DFT results

When hexagonal RbK5AsBi (space group P-6m2, #187) is calculated with SCAN+rVV10, the energy of mixing from K6AsBi and Rb6AsBi in the P-6m2 structure is 18.44 meV/atom.